Computed values

When TiFeNaTe3 (P-1, no. 2) is calculated with r2SCAN, the formation energy is -0.70 eV per atom.
When Au2RhHf (P4/nmm, no. 129) is calculated with r2SCAN, the formation energy is -0.63 eV per atom.
We ran r2SCAN on InRuSc2C (P4/mmm, no. 123) and found that its formation energy is -0.58 eV per atom.
When In4Pd2Sc (P4/mmm, no. 123) is calculated with r2SCAN, the formation energy is -0.58 eV per atom.
When PaIn2LiSe4 (P2/m, no. 10) is calculated with r²SCAN+rVV10, the formation energy is -1.03 eV per atom.
When C22H24N4O8 (P-1, no. 2) is calculated with r²SCAN+rVV10, the formation energy is -0.37 eV per atom.
When Y3AgC (Pm-3m) is calculated with r2SCAN, the formation energy is -0.30 eV per atom.
When Cs2SrPuO6 (Fm-3m) is calculated with r2SCAN, the formation energy is -2.31 eV per atom.
When TaInBaO5 (C2/c, no. 15) is calculated with r2SCAN, the formation energy is -2.76 eV per atom.
We ran r2SCAN on Na3SbS3 (P213, no. 198) and found that its formation energy is -1.04 eV per atom.
When Bi5SnLa6 (C2/m, no. 12) is calculated with r²SCAN+rVV10, the formation energy is -1.20 eV per atom.
When Ga3MgBa3 (P63/mmc, no. 194) is calculated with r2SCAN, the formation energy is -0.35 eV per atom.